formula; symmetry; system; theory; ionization potential [eV]; measured
zinc-blende GaN; F-43m; (110) slab, 6.4-Å-thick slab; DFT-r2SCAN; 6.01; "GaN (P63mc): ionisation energy 7.5 eV (p-type; sum of electron affinity and band gap)"